First-principles data

Ge(110), with one H on each top Ge atom, etch step Cl2(g) → Cl (on a further Ge) + Cl (on the site's own Ge), with the surface's Ge-Ge and Ge-Ge parted, and Ge-H formed (the first reaction of Cl2 near the Ge-Ge chain bond of (*Ge)(*GeH)2GeH), 1.36 nm² cell | transition-state theory on r2SCAN+rVV10 (remark: this method missed its lab check on barriers; a lower path may exist; another bond may react more easily) | log10 of the rate of passage through the TS in s⁻¹ per free site from the gas-phase reactant at 1 Torr and 25 °C -5.7 | log10 of the rate of passage through the TS in s⁻¹ per free site from the gas-phase reactant at 1 Torr and 250 °C -1.7 | log10 of the rate of passage through the TS in s⁻¹ per free site from the gas-phase reactant at 1 Torr and 600 °C 0.6 | common logarithm of the rate coefficient in s⁻¹ for crossing the barrier from the adsorbed state at 25 °C 0.5 | common logarithm of the rate coefficient in s⁻¹ for crossing the barrier from the adsorbed state at 250 °C 5.9 | common logarithm of the rate coefficient in s⁻¹ for crossing the barrier from the adsorbed state at 600 °C 8.8
α-cristobalite SiO2(101) with 4.9 single silanols per nm², reaction O-Zr(C5H5)(NMe2)2* + H2O2 → O-Zr(C5H5)(NMe2)(OOH)* + HNMe2 (co-reactant's ligand exchange; following O-H* + ZrCp(NMe2)3 → O-Zr(C5H5)(NMe2)2* + HNMe2; the grafted Zr is bonded to one O of the surface), 1.63 nm² cell | transition-state theory on HSE06-D3(BJ)//r2SCAN+rVV10 with a ωB97M-V cluster correction (remark: r2SCAN+rVV10 missed its lab check on barriers; a barrierless path may exist; a lower path may exist) | lg(r/s⁻¹) per vacant site for reaction from the gas phase at 100 °C and 1 Torr 4.7 | lg(r/s⁻¹) per vacant site for reaction from the gas phase at 200 °C and 1 Torr 3.8 | lg(r/s⁻¹) per vacant site for reaction from the gas phase at 300 °C and 1 Torr 3.3 | lg(r/s⁻¹) per vacant site for reaction from the gas phase at 400 °C and 1 Torr 2.9
H-covered Si(111), reaction SnCl2(g) + H* → SnHCl2* (insertion in a surface bond) at a surface Si atom, 1.15 nm² cell | transition-state theory on HSE06-D3(BJ)//r2SCAN+rVV10 with a ωB97M-V cluster correction (remark: not checked against measurements) | lg(r/s⁻¹) per vacant site for reaction from the gas phase at 400 °C and 1 Torr -6.8 | lg(r/s⁻¹) per vacant site for reaction from the gas phase at 600 °C and 1 Torr -4.9 | lg(r/s⁻¹) per vacant site for reaction from the gas phase at 800 °C and 1 Torr -3.6 | lg(r/s⁻¹) per vacant site for reaction from the gas phase at 1000 °C and 1 Torr -2.7 | common logarithm of the rate coefficient in s⁻¹ for reaction from the adsorbed state at T = 400 °C 0.6 | common logarithm of the rate coefficient in s⁻¹ for reaction from the adsorbed state at T = 600 °C 3.3